Formula; Space group; Functional; Shortest interatomic contact [Å]
CuGe2P3; Cc; r²SCAN; 2.250
Co2PtNi8; C2/m, no. 12; GGA-PBEsol; 2.413